Simulation summary

Compound  Space group  Functional  Result
Zr2BS  P63/mmc  r²SCAN  average interband ε₂ between 800 and 2500 nm 7.4
MnFe3(PO4)4  Pc  r2SCAN+U  d_NN(P–O) 1.51 Å; d_NN(Mn–O) 1.87 Å; d_NN(Fe–O) 1.92 Å